Calculated properties

crystal, system, theory, remark, barrier for the same area of wall without the defect [eV]
H⁺ bonded to N at the 180° (21-30) domain wall in wurtzite AlN, "kinked IDB*, kink spacing 2½ cells, migrating by kink motion, charge state +1, one defect per 82 Å² of wall", PBEsol on r²SCAN+rVV10 geometries, not checked against measurements, 0.940
F in place of O at the 180° domain wall on (11-20) in R3c LiNbO3, "the Y wall, charge +1, defect at (0.25, 0.625, 0.875) of the non-polar parent's rhombohedral cell, one defect per 82 Å² of wall", r²SCAN+rVV10, not checked against measurements, 0.212
proton bound to O at the 180° domain wall on (11-20) in R3c LiTaO3, "Y-wall geometry, charge state +1, defect at (0.25, 0.625, 0.875) in the paraelectric parent's rhombohedral setting, one defect per 81 Å² of wall area", PBEsol on r²SCAN+rVV10 geometries, not checked against measurements, 0.105
N substituting for O at the 180° domain wall on (010) in ferroelectric orthorhombic (Pca2_1) ZrO2, "DW type: locally Pbca with tetragonal pattern inverted and no polar-layer offset, charge: -1, defect position in nonpolar parent cell: (0.25, 0.25, 0.25), site: 4-fold O, DW area per defect: 54 Å², DW motion: O through the cation plane", r²SCAN on r²SCAN+rVV10 geometries, not checked against measurements, 0.688
vacant N site at the (10-10)-oriented 180° domain wall in w-AlN, "inversion domain boundary of zigzag IDB* type, charge state +1, wall area per defect 93 Å², wall advancing as a flat plane", PBEsol on r²SCAN+rVV10 geometries, not checked against measurements, 2.868
Al in place of Hf at the 180° domain wall on (010) in polar orthorhombic (Pca21) Hf0.5Zr0.5O2, "with the tetragonal pattern reversed and the polar layers in register, which is locally Pbca, cations ordered in planes that alternate along c, charge -1, defect at (0, 0, 0) of the non-polar parent's cell, one defect per 53 Å² of wall, wall moving with oxygen crossing the cation plane", r²SCAN on r²SCAN+rVV10 geometries, not checked against measurements, 0.774
O vacancy at the 180° domain wall on (010) in polar orthorhombic (Pca2₁) HfO2, "DW type: locally Pbca with tetragonal pattern inverted and no polar-layer offset, charge: +1, defect position in nonpolar parent cell: (0.25, 0.75, 0.25), site: 3-fold O, DW area per defect: 53 Å², DW motion: O through the cation plane", PBEsol on r²SCAN+rVV10 geometries, not checked against measurements, 0.806
tungsten substituted for niobium at the 180° domain wall on the (11-20) plane of LiNbO3 (space group R3c), "Y-wall geometry, charge state +1, defect at (0, 0, 0) in the paraelectric parent's rhombohedral setting, one defect per 82 Å² of wall area", PBEsol on r²SCAN+rVV10 geometries, not checked against measurements, 0.172
Hf_Al at the 180° domain wall parallel to (21-30) in hexagonal wurtzite AlN, "kinked IDB*, kink spacing 2½ cells, migrating by kink motion, charge state +1, one defect per 82 Å² of wall", PBEsol on r²SCAN+rVV10 geometries, not checked against measurements, 0.940
Si_Al at the 180° domain wall parallel to (10-10) in hexagonal wurtzite AlN, "zigzag IDB*, +2% biaxial strain perpendicular to c, q = +1, 93 Å² of wall per defect, moving wall constrained to stay flat", r²SCAN on r²SCAN+rVV10 geometries, not checked against measurements, 2.541
Ti substituting for Hf at the 180° domain wall on (100) in ferroelectric orthorhombic (Pca2_1) Hf0.5Zr0.5O2, "with the tetragonal pattern reversed and the polar layers in register, cations ordered in planes that alternate along c, charge 0, defect at (0, 0, 0) of the non-polar parent's cell, one defect per 51 Å² of wall, wall moving with oxygen crossing the cation plane", PBEsol on r²SCAN+rVV10 geometries, not checked against measurements, 0.116
Si_Hf + V_O complex at the (010)-plane 180° domain wall in Pca2₁ orthorhombic Hf0.5Zr0.5O2, "Pbca-type DW (tetragonal-mode reversal, no polar-layer shift), alternating (001) cation planes, charge state 0, complex at (0, 0, 0) and (0.25, -0.25, 0.25) of the nonpolar parent, 3-coordinate O site, 53 Å² of DW per complex, DW migration with O crossing the cation plane", r²SCAN+rVV10, not checked against measurements, 0.743
Si substituting for Hf at the 180° domain wall on (100) in ferroelectric orthorhombic (Pca2_1) HfO2, "DW type: tetragonal pattern conserved with no polar-layer offset, charge: 0, defect position in nonpolar parent cell: (0.5, 0, 0.5), DW area per defect: 51 Å², DW motion: O stays in its cation tetrahedron", PBEsol on r²SCAN+rVV10 geometries, not checked against measurements; depends on the cell's width, 0.321
Er substituting for Hf at the 180° domain wall on (010) in ferroelectric orthorhombic (Pca2_1) Hf0.5Zr0.5O2, "wall propagation by O passage through the cation plane, tetragonal mode flipped with zero polar-layer shift (local Pbca stacking), (001)-layered cations, defect charge -1, located at (0, 0, 0) of the nonpolar prototype cell, areal defect density 1/(53 Å²)", r²SCAN+rVV10, not checked against measurements, 0.743
Al_Hf + V_O complex at the (010)-plane 180° domain wall in Pca2₁ orthorhombic HfO2, "X2^- mode changes sign across the DW, polar layers unshifted (locally Pbca), q = +1, pair at (0, 0, 0) and (-0.25, -0.25, -0.25) in the nonpolar reference cell, O_3c site, 1 pair/53 Å² of DW, DW motion by O shifts across the cation plane", PBEsol on r²SCAN+rVV10 geometries, not checked against measurements, 0.806
iron substituted for lithium at the 180° domain wall on the (11-20) plane of LiNbO3 (space group R3c), "Y-wall geometry, charge state +2, defect at (0.25, 0.25, 0.25) in the paraelectric parent's rhombohedral setting, one defect per 82 Å² of wall area", r²SCAN+rVV10, not checked against measurements, 0.212
B in place of Al paired with O in place of N at the 180° domain wall on (11-20) in wurtzite AlN, "the armchair inversion boundary, charge +1, defect at (0.333, 0.667, 0) and (-0.333, 0.333, 0) of the non-polar parent's cell, one defect per 107 Å² of wall, wall moving held flat", PBEsol on r²SCAN+rVV10 geometries, not checked against measurements, 1.873
La_Hf + V_O complex at the (010)-plane 180° domain wall in Pca2₁ orthorhombic HfO2, "X2^- mode changes sign across the DW, polar layers unshifted (locally Pbca), q = +1, pair at (0, 0, 0) and (-0.25, -0.25, 0.25) in the nonpolar reference cell, O_3c site, 1 pair/53 Å² of DW, DW motion by O shifts across the cation plane", PBEsol on r²SCAN+rVV10 geometries, not checked against measurements, 0.806
Be_Al at the 180° domain wall parallel to (11-20) in hexagonal wurtzite AlN, "armchair inversion domain wall, charge state q = -1, areal defect density 1/(107 Å²), flat-wall motion", r²SCAN+rVV10, not checked against measurements, 2.042
Gd_Hf + V_O complex at the (010)-plane 180° domain wall in Pca2₁ orthorhombic Hf0.5Zr0.5O2, "Pbca-type DW (tetragonal-mode reversal, no polar-layer shift), alternating (001) cation planes, charge state +1, complex at (0, 0, 0) and (0.25, -0.25, 0.25) of the nonpolar parent, 3-coordinate O site, 53 Å² of DW per complex, DW migration with O crossing the cation plane", PBEsol on r²SCAN+rVV10 geometries, not checked against measurements, 0.729
N in place of O at the 180° domain wall on (010) in polar orthorhombic (Pca21) Hf0.5Zr0.5O2, "with the tetragonal pattern kept and the polar layers in register, cations ordered in planes that alternate along c, charge -1, defect at (0.25, 0.25, 0.25) of the non-polar parent's cell, 4-fold O site, one defect per 53 Å² of wall, wall moving with oxygen staying in its cation tetrahedron", r²SCAN+rVV10, not checked against measurements, 0.141
N substituting for O at the 180° domain wall on (110) in ferroelectric orthorhombic (Pca2_1) HfO2, "with the tetragonal pattern reversed and the polar layers in register, charge -1, defect at (0.25, 0.75, 0.25) of the non-polar parent's cell, 3-fold O site, one defect per 73 Å² of wall, wall moving with oxygen crossing the cation plane", PBEsol on r²SCAN+rVV10 geometries, not checked against measurements; depends on the cell's width, 0.276
"oxygen vacancy point defect sitting on the 180° wall between ferroelectric domains, wall plane (100), in the tetragonal phase of BaTiO3", "a and b fixed to the SrTiO3 lattice, q = +2, defect site (0, 0.5, 0.5) in the paraelectric reference cell, 65 Å² of wall per defect, wall kept planar as it moves", HSE06 on r²SCAN+rVV10 geometries, not checked against measurements; may not be converged with the cell's length, 0.413
H_O at the 180° domain wall parallel to (21-30) in hexagonal wurtzite ZnO, "kinked IDB*, kink spacing 2½ cells, migrating by kink motion, charge state +1, one defect per 89 Å² of wall", r²SCAN on r²SCAN+rVV10 geometries, not checked against measurements, 0.486